Q: What does DFT-r2SCAN give for TlSe-type thallium indium diselenide?
A: The lowest optical phonon frequency at Γ (imaginary shown as negative) is 13.73 cm-1.

Q: What does DFT-PBEsol give for GaB2N2P (space group I-4m2)?
A: The lowest optical phonon frequency at Γ (imaginary shown as negative) is 221.7 cm-1.

Q: What does DFT-PBEsol give for rock salt scandium nitride (space group Fm-3m) (ε_biax = +0.75% in the (001) plane)?
A: The lowest optical phonon frequency at Γ (imaginary shown as negative) is 278.0 cm-1.

Q: What does MACE-MPA-0 (machine-learned potential) give for Mo3Ni (space group Pm-3m)?
A: The lowest optical phonon frequency at Γ (imaginary shown as negative) is 119.5 cm-1.